Calculated properties

With HSE06 on r²SCAN geometries, we obtain for a Zn atom (neighbours O at 1.96, 2.00 and 2.04 Å; H at 1.59 Å; nearest metal Zn at 2.72 Å; 1.59 Å from the defect) at an O vacancy with one H 3.5 Å away (charge -1; as H on metal; the missing O was bonded to 1 In and 3 Zn; the metals nearest to the vacant site are In at 1.6 Å, Zn at 1.9 Å, Zn at 2.6 Å, Zn at 2.6 Å and Zn at 3.0 Å) in amorphous In-Zn-O with In:Zn = 1:5 (remark: such values missed their lab check; a learned potential made the glass; metals trap two of the electrons, and in HSE06 such forms are almost never as stable as charge +1; includes a lasting rearrangement of the glass) a ⁶⁷Zn quadrupolar coupling constant C_Q of 24.5 MHz and an asymmetry parameter of the nuclear quadrupole interaction of 0.79. With HSE06 on r²SCAN geometries, we obtain for a Zn atom (bonded to 4 O at 1.89 to 2.14 Å) in amorphous multicomponent oxide with In, Ga and Zn cations in a mole ratio of 1:1:2 (pristine structure from quench run 8) (remark: such values missed their lab check; a learned potential made the glass) a ⁶⁷Zn quadrupolar coupling constant C_Q of 27.5 MHz. Calculations on a Zn atom (bonded to 4 O at 1.92 to 2.05 Å) in amorphous In-Zn-O with In:Zn = 2:1 (pristine structure from quench run 8) with r²SCAN (remark: such values missed their lab check; a learned potential made the glass) yield a ⁶⁷Zn quadrupolar coupling constant C_Q of 24.6 MHz and an asymmetry parameter of the nuclear quadrupole interaction of 0.26. Calculations on a Zn atom (bonded to 4 O; 3.74 Å from the defect) at an O vacancy (charge +2; the missing O was bonded to 1 In and 2 Zn; nearest metals Zn at 2.0 Å, In at 2.1 Å, Zn at 2.4 Å, Zn at 3.4 Å and Zn at 3.4 Å) in amorphous In-Zn-O with In:Zn = 1:1 with r²SCAN (remark: such values missed their lab check; a learned potential made the glass; includes a lasting rearrangement of the glass) yield a ⁶⁷Zn quadrupolar coupling constant C_Q of 23.7 MHz and an asymmetry parameter of the nuclear quadrupole interaction of 0.76. With r²SCAN, we obtain for a Zn atom (neighbours O at 1.96, 2.01 and 2.05 Å; H at 1.70 Å; nearest metal Zn at 2.90 Å; 1.7 Å from the defect) at an O vacancy holding two H (charge 0; as two H on metals; the missing O was bonded to 4 Zn; nearest metals Zn at 1.6 Å, Zn at 1.8 Å, Zn at 2.3 Å, Zn at 2.6 Å and Zn at 3.4 Å) in amorphous Ga-Zn oxide (Ga:Zn = 1:2) (remark: such values missed their lab check; a learned potential made the glass) a ⁶⁷Zn quadrupolar coupling constant C_Q of 15.7 MHz and an asymmetry parameter of the nuclear quadrupole interaction of 0.65. With r²SCAN, we obtain for a Zn atom (bonded to 4 O at 1.96 to 2.02 Å) in amorphous Ga-Zn oxide (Ga:Zn = 1:5) (defect-free, quenched sample 4) (remark: such values missed their lab check; a learned potential made the glass; the sign means little, as η is near 1) a ⁶⁷Zn quadrupolar coupling constant C_Q of 5.8 MHz and an asymmetry parameter of the nuclear quadrupole interaction of 0.95. With HSE06 on r²SCAN geometries, we obtain for a Zn atom (bonded to 4 O; 3.39 Å from the defect) at an O vacancy (charge +2; the missing O was bonded to 3 In; nearest metals In at 2.3 Å, In at 2.5 Å, In at 2.8 Å, In at 3.0 Å and In at 3.1 Å) in amorphous multicomponent oxide with In, Ga and Zn cations in a mole ratio of 4:1:1 (remark: such values missed their lab check; a learned potential made the glass) a ⁶⁷Zn quadrupolar coupling constant C_Q of -26.8 MHz. With r²SCAN, we obtain for a Zn atom (bonded to 4 O; 2.47 Å from the defect) at interstitial H (charge +1; as a hydroxyl; nearest metals Zn at 2.5 Å, Zn at 2.5 Å, Zn at 2.5 Å, Zn at 2.6 Å and Zn at 2.8 Å) in amorphous multicomponent oxide with In, Ga and Zn cations in a mole ratio of 5:1:6 (remark: such values missed their lab check; a learned potential made the glass; includes a lasting rearrangement of the glass) a ⁶⁷Zn quadrupolar coupling constant C_Q of 18.1 MHz and an asymmetry parameter of the nuclear quadrupole interaction of 0.54. With HSE06 on r²SCAN geometries, we obtain for a Zn atom (bonded to 4 O at 1.94 to 2.01 Å) in amorphous In-Ga-Zn oxide (In:Ga:Zn = 2:1:2) (defect-free, quenched sample 6) (remark: such values missed their lab check; a learned potential made the glass) a ⁶⁷Zn quadrupolar coupling constant C_Q of 11.4 MHz. Calculations on a Zn atom (bonded to 5 O at 2.03 to 2.19 Å) in amorphous In-Ga-Zn oxide (In:Ga:Zn = 1:3:2) (defect-free, quenched sample 8) with r²SCAN (remark: such values missed their lab check; a learned potential made the glass) yield a ⁶⁷Zn quadrupolar coupling constant C_Q of 28.1 MHz and an asymmetry parameter of the nuclear quadrupole interaction of 0.30. Calculations on a Zn atom (bonded to 4 O at 1.92 to 2.32 Å) in amorphous multicomponent oxide with In, Ga and Zn cations in a mole ratio of 2:1:3 (pristine structure from quench run 6) with r²SCAN (remark: such values missed their lab check; a learned potential made the glass) yield a ⁶⁷Zn quadrupolar coupling constant C_Q of 33.4 MHz and an asymmetry parameter of the nuclear quadrupole interaction of 0.65. Calculations on a Zn atom (with a share of the trapped electrons; neighbours O at 1.93 and 2.05 Å; nearest metal Zn at 2.58 Å; 1.93 Å from the defect) at an O vacancy holding one H (charge -1; as H on metal; the missing O was bonded to 2 In and 2 Zn; nearest metals Zn at 1.9 Å, In at 1.9 Å, Zn at 2.1 Å, In at 2.4 Å and Zn at 2.7 Å) in amorphous In-Zn-O with In:Zn = 1:3 with HSE06 on r²SCAN geometries (remark: such values missed their lab check; a learned potential made the glass; it may ionize in a larger cell; metals trap two of the electrons, and in HSE06 such forms are almost never as stable as charge +1) yield a ⁶⁷Zn quadrupolar coupling constant C_Q of 39.1 MHz and an asymmetry parameter of the nuclear quadrupole interaction of 0.67. Calculations on a Zn atom (bonded to 4 O; 2.55 Å from the defect) at interstitial H (charge -1; as H on metal; nearest metals Zn at 1.8 Å, Ga at 1.8 Å, Zn at 2.2 Å, Zn at 2.5 Å and Zn at 2.7 Å) in amorphous multicomponent oxide with In, Ga and Zn cations in a mole ratio of 1:1:4 with LAK on r²SCAN geometries (remark: such values missed their lab check; a learned potential made the glass; usually not the lowest form at this charge; the sign means little, as η is near 1) yield a ⁶⁷Zn quadrupolar coupling constant C_Q of -24.4 MHz. Calculations on a Zn atom (bonded to 4 O at 1.90 to 2.15 Å) in amorphous In-Zn-O with In:Zn = 1:2 (pristine structure from quench run 4) with r²SCAN (remark: such values missed their lab check; a learned potential made the glass) yield a ⁶⁷Zn quadrupolar coupling constant C_Q of 27.1 MHz and an asymmetry parameter of the nuclear quadrupole interaction of 0.54. With r²SCAN, we obtain for a Zn atom (bonded to 4 O at 1.92 to 2.22 Å) (the lower in coupling of 2 such) in amorphous Ga-Zn-O with Ga:Zn = 1:1 (pristine structure from quench run 5) (remark: such values missed their lab check; a learned potential made the glass) a ⁶⁷Zn quadrupolar coupling constant C_Q of 27.6 MHz and an asymmetry parameter of the nuclear quadrupole interaction of 0.29. Calculations on a Zn atom (bonded to 4 O at 1.96 to 2.12 Å) in amorphous InGaZnO4 generated with a cooling rate of 3 K/ps (pristine structure from quench run 6) with r²SCAN (remark: such values missed their lab check; a learned potential made the glass) yield a ⁶⁷Zn quadrupolar coupling constant C_Q of -19.8 MHz and an asymmetry parameter of the nuclear quadrupole interaction of 0.25.